Computed values

With HSE, we obtain for SrCa2Sb2 (P-3m1, No. 164) a computed band gap of 1.77 eV.
With HSE, we obtain for Na2SiTeO6 (R3, No. 146) a computed band gap of 5.26 eV.
Calculations on lanthanum silver oxysulfide (LaAgOS) (P4/nmm, No. 129) with HSE yield a computed band gap of 2.41 eV.
Calculations on HgCd2F6 (Immm) with HSE yield a computed band gap of 4.05 eV.
With r²SCAN, we obtain for CrIr (Pmma) (no spin) a computed band gap of 0.00 eV.
With HSE, we obtain for Ba3Sc4O9 (R-3) a computed band gap of 5.09 eV.
With an optimally tuned hybrid with spin-orbit coupling, we obtain for KTl2InCl4 (Imm2, No. 44) a computed band gap of 2.33 eV.
Calculations on Cs3NaW2O8 (P-3m1) with DD-r²SCANH with spin-orbit coupling yield a computed band gap of 8.69 eV.
With r²SCAN, we obtain for W5Zn2C4 (R3m, No. 160) a computed band gap of 0.00 eV.
Calculations on Cu3PaTe4 (P-43m, No. 215) with HSE yield a computed band gap of 1.19 eV.
With r²SCAN, we obtain for double perovskite barium lutetium tantalate a computed band gap of 3.97 eV.
With HSE, we obtain for LiSrBi (Pnma, No. 62) a computed band gap of 1.04 eV.
With HSE, we obtain for PbLu2Se4 (Pnma, No. 62) a computed band gap of 2.35 eV.
With HSE, we obtain for rutile titanium(IV) oxide a computed band gap of 3.38 eV. In the lab, it shows a band gap of 3.1 eV (rutile, nominal reported gap).
With HSE, we obtain for NeArAs4O6 (P6/mmm, No. 191) a computed band gap of 4.60 eV.
Calculations on WSiO5 (Cc, No. 9) with HSE yield a computed band gap of 4.60 eV.